Computed values

α-cristobalite SiO2(101) slab terminated by 4.9 single Si–OH groups per nm² of surface, etch step (*O)3Ge(OH) + HF(g) → (*O)3GeF + H2O(g) (HF replacing OH; Ge in place of the reacting Si atom), 1.63 nm² cell; transition-state theory on rev-vdW-DF2//r2SCAN+rVV10 (remark: r2SCAN+rVV10 missed its lab check on barriers); log₁₀[r(1 Torr, 25 °C)/s⁻¹] for reaction from the gas phase (r per free site): -1.8; log₁₀[r(1 Torr, 250 °C)/s⁻¹] for reaction from the gas phase (r per free site): -0.1; log₁₀[r(1 Torr, 600 °C)/s⁻¹] for reaction from the gas phase (r per free site): 0.9; log10 of the elementary-step rate constant in s⁻¹ from the adsorbed state at T = 25 °C: -0.8; log10 of the elementary-step rate constant in s⁻¹ from the adsorbed state at T = 250 °C: 4.8; log10 of the elementary-step rate constant in s⁻¹ from the adsorbed state at T = 600 °C: 7.8
β-Si3N4(0001) with 6.0 NH2 and 6.0 NH per nm², etch step (*N)2(*NH)Si(NH2) + H2O(g) → (*N)2Si(NH2)(OH)···*NH2 (H2O adding across the Si-N back bond (to *NH)), 1.50 nm² cell; transition-state theory on ωB97M-V//r2SCAN+rVV10 (remark: r2SCAN+rVV10 missed its lab check on barriers); log10 of the rate of passing over the activation barrier in s⁻¹ per available site, gas reactant at 1 Torr, 25 °C: -25.4; log10 of the rate of passing over the activation barrier in s⁻¹ per available site, gas reactant at 1 Torr, 250 °C: -13.8; log10 of the rate of passing over the activation barrier in s⁻¹ per available site, gas reactant at 1 Torr, 600 °C: -7.5; log10 k_ads→TS (s⁻¹) at 25 °C, adsorbed state as reactant: -20.8; log10 k_ads→TS (s⁻¹) at 250 °C, adsorbed state as reactant: -6.8; log10 k_ads→TS (s⁻¹) at 600 °C, adsorbed state as reactant: 0.6
otherwise hydrogen-covered germanium (110) surface, reaction SnH4(g) → SnH3* + H* (dissociative adsorption) at two bonded surface atoms (bare Ge and bare Ge), 1.36 nm² cell; transition-state theory on HSE06-D3(BJ)//r2SCAN+rVV10 with a ωB97M-V cluster correction (remark: r2SCAN+rVV10 missed its lab check on barriers); log10 of the gas-surface reaction rate in s⁻¹ per free site at a reactant gas pressure of 1 Torr and 300 °C: 2.5; log10 of the gas-surface reaction rate in s⁻¹ per free site at a reactant gas pressure of 1 Torr and 400 °C: 2.5; log10 of the gas-surface reaction rate in s⁻¹ per free site at a reactant gas pressure of 1 Torr and 500 °C: 2.5; log10 k_ads→TS (k in s⁻¹) at 300 °C: 8.2; log10 k_ads→TS (k in s⁻¹) at 400 °C: 8.8; log10 k_ads→TS (k in s⁻¹) at 500 °C: 9.2
H-terminated Si(001)-(2×1), reaction AsH3(g) + H* → AsH2* + H2(g) (exchange with a surface group; the two bonds swap partners) at a surface Si atom, 2.36 nm² cell; transition-state theory on r2SCAN+rVV10 (remark: not checked against measurements); log10 of the gas-surface reaction rate in s⁻¹ per free site at a reactant gas pressure of 1 Torr and 400 °C: -10.9; log10 of the gas-surface reaction rate in s⁻¹ per free site at a reactant gas pressure of 1 Torr and 600 °C: -7.7; log10 of the gas-surface reaction rate in s⁻¹ per free site at a reactant gas pressure of 1 Torr and 800 °C: -5.6; log10 of the gas-surface reaction rate in s⁻¹ per free site at a reactant gas pressure of 1 Torr and 1000 °C: -4.1
4H-SiC(11-20) with all other sites capped by H, reaction H2(g) + Cl* → H* + HCl(g) (exchange with a surface group; the two bonds swap partners) at a surface Si atom, a neighbouring C bears H, 1.07 nm² cell; transition-state theory on RPBE//r2SCAN+rVV10 (remark: not checked against measurements); log10 of the gas-surface reaction rate in s⁻¹ per free site at a reactant gas pressure of 1 Torr and 1100 °C: -4.4; log10 of the gas-surface reaction rate in s⁻¹ per free site at a reactant gas pressure of 1 Torr and 1350 °C: -3.0; log10 of the gas-surface reaction rate in s⁻¹ per free site at a reactant gas pressure of 1 Torr and 1600 °C: -2.0
Si0.5Ge0.5(100) (2×1) reconstruction with one H on each atom of the dimers, etch step (*Ge)2(*SiH)GeF + HF(g) → (*Ge)2GeF2 + *SiH2 (HF breaking the Ge-Si dimer bond), 1.22 nm² cell; transition-state theory on HSE06-D3(BJ)//r2SCAN+rVV10 (remark: r2SCAN+rVV10 missed its lab check on barriers; one random arrangement of the alloy); log10 of the rate of passing over the activation barrier in s⁻¹ per available site, gas reactant at 1 Torr, 25 °C: -16.3; log10 of the rate of passing over the activation barrier in s⁻¹ per available site, gas reactant at 1 Torr, 250 °C: -7.9; log10 of the rate of passing over the activation barrier in s⁻¹ per available site, gas reactant at 1 Torr, 600 °C: -3.4; log10 k_ads→TS (s⁻¹) at 25 °C, adsorbed state as reactant: -12.8; log10 k_ads→TS (s⁻¹) at 250 °C, adsorbed state as reactant: -1.8; log10 k_ads→TS (s⁻¹) at 600 °C, adsorbed state as reactant: 4.0
otherwise H-covered Si(001)-2×1, with one As atom in the nearest like top site that isn't bonded to the site, reaction Si2H6(g) → SiH3* + SiH3* (dissociative adsorption) at the two atoms of one dimer (bare Si and bare Si), no H on As, 2.36 nm² cell; transition-state theory on r2SCAN+rVV10 (remark: this method missed its lab check on barriers); log10 of the gas-surface reaction rate in s⁻¹ per free site at a reactant gas pressure of 1 Torr and 400 °C: 1.5; log10 of the gas-surface reaction rate in s⁻¹ per free site at a reactant gas pressure of 1 Torr and 600 °C: 1.7; log10 of the gas-surface reaction rate in s⁻¹ per free site at a reactant gas pressure of 1 Torr and 800 °C: 1.9; log10 of the gas-surface reaction rate in s⁻¹ per free site at a reactant gas pressure of 1 Torr and 1000 °C: 2.0; log10 k_ads→TS (k in s⁻¹) at 400 °C: 9.2; log10 k_ads→TS (k in s⁻¹) at 600 °C: 10.0
otherwise hydrogen-covered GaN(0001) surface, reaction GaCl(g) + NH2* → NH(GaHCl)* (insertion in a surface bond) at a surface Ga atom, H on three top atoms in four, a neighbouring Ga bears H, 1.05 nm² cell; transition-state theory on HSE06-D3(BJ)//r2SCAN+rVV10 (remark: not checked against measurements; the surface rearranged as it relaxed); log10 of the gas-surface reaction rate in s⁻¹ per free site at a reactant gas pressure of 1 Torr and 900 °C: -1.0; log10 of the gas-surface reaction rate in s⁻¹ per free site at a reactant gas pressure of 1 Torr and 1100 °C: -0.4; log10 k_ads→TS (k in s⁻¹) at 700 °C: -2.0; log10 k_ads→TS (k in s⁻¹) at 900 °C: 0.6; log10 k_ads→TS (k in s⁻¹) at 1100 °C: 2.5
clean (100) surface of NiO, etch step *Ni + *OH + HBr(g) → *Ni-Br + H2O(g) (HBr turning OH into H2O; once the site has reacted with 1 HBr), 1.38 nm² cell; transition-state theory on RPBE//r2SCAN+rVV10 (remark: not checked against measurements; a barrierless path may exist; no Hubbard U); log10 of the rate of passing over the activation barrier in s⁻¹ per available site, gas reactant at 1 Torr, 25 °C: -4.1; log10 of the rate of passing over the activation barrier in s⁻¹ per available site, gas reactant at 1 Torr, 250 °C: -1.1; log10 of the rate of passing over the activation barrier in s⁻¹ per available site, gas reactant at 1 Torr, 600 °C: 0.6
bare AlN(10-10) slab, etch step *NH + HCl(g) → Cl (on 1 Al) + *NH-H (HCl splitting its H-Cl bond; once the site has reacted with 1 HCl), 0.93 nm² cell; transition-state theory on rev-vdW-DF2//r2SCAN+rVV10 (remark: not checked against measurements); log₁₀[r(1 Torr, 600 °C)/s⁻¹] for reaction from the gas phase (r per free site): 4.7; log10 of the elementary-step rate constant in s⁻¹ from the adsorbed state at T = 25 °C: 8.9; log10 of the elementary-step rate constant in s⁻¹ from the adsorbed state at T = 250 °C: 10.2; log10 of the elementary-step rate constant in s⁻¹ from the adsorbed state at T = 600 °C: 11.0